DFT results

| formula | symmetry | theory | density of states within about 0.2 eV of the Fermi level [states/eV per atom] |
|---|---|---|---|
| monoclinic Bi₃Sb₂Te₂ | C2/m | BEEF-vdW | 0.335 |